transition-state theory on ωB97M-V//r2SCAN+rVV10 run on methylated amorphous SiO2 (a model of SiOCH), with 2.8 Si-CH3 and 1.4 OH per nm², carrying the product of O-H* + RuCp2 → O-Ru(C5H5)* + CpH, H2 adsorbed, cell footprint 1.45 nm², gas pressure set to 10 Pa (remark: not checked against measurements; one patch of a glass that a learned potential made; the slab may have a lower form) finished: log10 of the equilibrium fractional coverage by the intact molecule, ignoring reactions (250 °C) = -6.7
transition-state theory on r2SCAN+rVV10 run on a-Al2O3 slab with 7.2 surface OH per nm², WCl5 adsorbed on a full inhibitor layer of bis(dimethylamino)dimethylsilane (bound by SiMe2(NMe2)2 + H* → SiC4H12N* + C2H7N; 1.8 per nm²), cell footprint 1.11 nm², gas pressure set to 10 Pa (remark: not checked against measurements; it binds more strongly between the inhibitors; one patch of a glass that a learned potential made; rates may be too high at low temperature; the slab has a lower form; with estimated vibrations) finished: log10 of the equilibrium fractional coverage by the intact molecule, ignoring reactions (400 °C) = -8.2